fluorite-type CuAl₂, (111) face, slab thickness = 13.2 Å / LDA (remark: doubtful: it includes the strain energy of another functional's geometry) / E_surf: 1.4 J/m2
MgGaInO₄ (No. 160) / r2SCAN (remark: doubtful: it includes the strain energy of another functional's geometry) / formation energy: -2.3 eV per atom
wurtzite SiGe, neutral missing Ge atom, 48-site supercell / PBEsol / total magnetic moment per cell: 0.006 Bohr magnetons / maximum local spin moment: 0.000 Bohr magnetons
C (C2/m), neutral C vacancy (site 2 of 2), 36-atom cell, from the pure elements / PET-OMat-S (machine-learned potential) (remark: doubtful: it includes the strain energy of another functional's geometry) / energy of formation: 7.4 eV
GaNi₂Sb (No. 31), (100) face, slab thickness = 3.7 Å / PBEsol / nearest-neighbor distance averaged over all atoms: 2.394 angstrom / slab thickness d between the centres of the outermost atoms: 2.995 angstrom / shortest interatomic distance: 2.360 angstrom
AlInO₃ (No. 161) / r2SCAN (remark: doubtful: it includes the strain energy of another functional's geometry) / formation energy: -2.6 eV per atom
Pt₂TiZrSi₂ (No. 31) / LDA / calculated bandgap: 0.0 eV
Fe₂YSi₂ (No. 139), (100) face, slab thickness = 3.9 Å / PBEsol (remark: doubtful) / nearest-neighbor distance averaged over all atoms: 2.358 angstrom / slab thickness d between the centres of the outermost atoms: 2.662 angstrom / shortest interatomic distance: 2.291 angstrom
monoclinic lithium zirconate, (010) face, slab thickness = 4.5 Å / r2SCAN / electron affinity (EA): 2.7 eV
Pb2STe (P3m1), (11-20) surface, 8.6 Å film / LDA (remark: doubtful: it includes the strain energy of another functional's geometry) / E_surf: 0.4 J/m2
RuWO₄ (No. 65) / PW91 / lowest optical-branch frequency at the BZ center (negative for an imaginary mode): 120.5 cm^-1
CuCaP (No. 194), Au atom occupying a Cu lattice site, site fraction 1/8 / vdW-DF2 (remark: doubtful: the average over energy may be far from the value at the Fermi level itself, and can even change the other way) / density of states within about 0.4 eV of the Fermi energy: 0.180 states/eV per atom
hR3-calcium disilicide, (101̄1) face, slab thickness = 16.1 Å / WC (remark: doubtful: it includes the strain energy of another functional's geometry) / E_surf: 1.0 J/m2
MoNbCN (No. 156) / PBE / lattice constant a: 2.932 angstrom / c: 5.782 angstrom
BaPbLaPO6 (F-43m) / PBEsol (remark: doubtful: the cell and its end members may not have kept one structure) / alloy formation enthalpy from the Fm3̄m parent compounds Ba₂LaPO₆ and Pb₂LaPO₆: -2.007 meV per atom
WTaN₂ (No. 156), (112̄0) face, slab thickness = 9.1 Å / vdW-DF2 / density of states within about 0.2 eV of the Fermi energy: 0.420 states/eV per atom